{"formula": "tetragonal Au2RhSc", "sg": "P4/mmm, #123", "case": "substitutional Lu impurity at the Sc site (LuSc), on 1 of 8 sublattice sites", "xc": "r²SCAN+SOC", "density of states within about 0.4 eV of the Fermi energy [states/eV per atom]": 0.168}
{"formula": "cubic CrMn4Ti3", "sg": "Im-3m, #229", "xc": "r2SCAN", "remark": "doubtful", "density of states within about 0.4 eV of the Fermi energy [states/eV per atom]": 1.226, "spin polarisation near the Fermi level [%]": -63.98, "largest on-site spin moment [μ_B]": 3.379}
{"formula": "rhombohedral Mo6KS8", "sg": "R-3, #148", "xc": "r²SCAN+D3(BJ)", "density of states within about 0.4 eV of the Fermi energy [states/eV per atom]": 0.589}
{"formula": "tetragonal PdZr2Hf", "sg": "P4/mmm, #123", "xc": "PBEsol", "density of states within about 0.4 eV of the Fermi energy [states/eV per atom]": 0.888}
{"formula": "tetragonal In4Ag", "sg": "I4/mmm, #139", "case": "neutral C interstitial (C_i), 25-site supercell", "xc": "PBEsol", "remark": "doubtful", "density of states within about 0.4 eV of the Fermi energy [states/eV per atom]": 0.381}
{"formula": "trigonal aluminum diboride", "sg": "P-3m1, #164", "xc": "r²SCAN+SOC", "density of states within about 0.4 eV of the Fermi energy [states/eV per atom]": 0.112}
{"formula": "hexagonal Ni7Nb", "sg": "P-6m2, #187", "xc": "PBEsol", "remark": "doubtful: the average over energy may be far from the value at the Fermi level itself, and can even change the other way", "density of states within about 0.4 eV of the Fermi energy [states/eV per atom]": 1.431}
{"formula": "tetragonal Pt5Nb4", "sg": "I4/mmm, #139", "xc": "LDA", "density of states within about 0.4 eV of the Fermi energy [states/eV per atom]": 0.947}
{"formula": "orthorhombic ordered YAs0.75Sb0.25", "sg": "Cmmm, #65", "case": "neutral vacant Y site (VY) (next to 4 As and 2 Sb), 32-site supercell", "xc": "optB88-vdW", "density of states within about 0.4 eV of the Fermi energy [states/eV per atom]": 0.296}
{"formula": "cubic Re7U4Si6", "sg": "Im-3m, #229", "case": "neutral vacant Si site (VSi), 34-site supercell", "xc": "BEEF-vdW", "density of states within about 0.4 eV of the Fermi energy [states/eV per atom]": 1.071}
{"formula": "TaMoSe3Te", "sg": "Pmm2", "xc": "r2SCAN", "density of states within about 0.4 eV of the Fermi energy [states/eV per atom]": 0.570}
{"formula": "monoclinic Ga4AgCa", "sg": "C2/m, #12", "xc": "r2SCAN", "density of states within about 0.4 eV of the Fermi energy [states/eV per atom]": 0.324}
{"formula": "tetragonal CuPdPtCo", "sg": "P4mm, #99", "case": "substitutional Li impurity at the Cu site (LiCu), on 1 of 8 sublattice sites", "xc": "r2SCAN", "density of states within about 0.4 eV of the Fermi energy [states/eV per atom]": 0.710, "spin polarisation near the Fermi level [%]": -54.08, "net μ_spin per cell [μ_B]": 20.96, "largest on-site spin moment [μ_B]": 2.245}
{"formula": "monoclinic Hf2YCa3As6", "sg": "C2/m, #12", "case": "neutral vacant Hf site (VHf), 36-site supercell", "xc": "r²SCAN+D3(BJ)+SOC", "density of states within about 0.4 eV of the Fermi energy [states/eV per atom]": 0.441}
{"formula": "FeSi-type AlPd", "case": "substitutional Ag impurity at the Pd site (AgPd), on 1 of 16 sublattice sites", "xc": "HSE06", "density of states within about 0.4 eV of the Fermi energy [states/eV per atom]": 0.182}
{"formula": "cubic ZnPtIrMg", "sg": "F-43m, #216", "case": "substitutional Ag impurity at the Pt site (AgPt), on 1 of 8 sublattice sites", "xc": "PBEsol", "density of states within about 0.4 eV of the Fermi energy [states/eV per atom]": 0.281}
{"formula": "trigonal Nb2ZrK3O9", "sg": "P-3m1, #164", "case": "neutral vacant K site (VK) (site 1 of 2), 30-site supercell", "xc": "r²SCAN+D3(BJ)+SOC", "density of states within about 0.4 eV of the Fermi energy [states/eV per atom]": 0.466}
{"formula": "tetragonal Ga4AuRh3La2", "sg": "P-4m2, #115", "case": "neutral H interstitial (H_i), 30-site supercell", "xc": "PBEsol", "density of states within about 0.4 eV of the Fermi energy [states/eV per atom]": 0.678}
{"formula": "tetragonal TiHf5C6", "sg": "P4/mmm, #123", "case": "neutral vacant Hf site (VHf) (site 3 of 3), 48-site supercell", "xc": "PBEsol", "density of states within about 0.4 eV of the Fermi energy [states/eV per atom]": 0.211}
{"formula": "monoclinic TaZrHf2Se8", "sg": "Pm, #6", "xc": "rev-vdW-DF2", "density of states within about 0.4 eV of the Fermi energy [states/eV per atom]": 0.307}
{"formula": "Cr4Fe8AlGa3", "sg": "P-43m", "xc": "PBEsol", "remark": "doubtful", "density of states within about 0.4 eV of the Fermi energy [states/eV per atom]": 0.861, "spin polarisation near the Fermi level [%]": -18.98, "largest on-site spin moment [μ_B]": 2.282, "ΔH_mix relative to CrFe2Al (F-43m) and CrFe2Ga (F-43m) [meV/atom]": 0.130}
{"formula": "Cr15Ge", "sg": "Pm-3m", "xc": "r2SCAN", "remark": "doubtful", "density of states within about 0.4 eV of the Fermi energy [states/eV per atom]": 0.428, "spin polarisation near the Fermi level [%]": -31.71, "largest on-site spin moment [μ_B]": 2.675}
{"formula": "tetragonal Rh3Ru", "sg": "I4/mmm, #139", "xc": "PBEsol", "density of states within about 0.4 eV of the Fermi energy [states/eV per atom]": 1.185}
{"formula": "tetragonal Ni3Mg", "sg": "P-4m2, #115", "case": "substitutional Pd impurity at the Ni site (PdNi) (12-fold site), 5.56% Pd substitution", "xc": "PBEsol", "density of states within about 0.4 eV of the Fermi energy [states/eV per atom]": 1.155}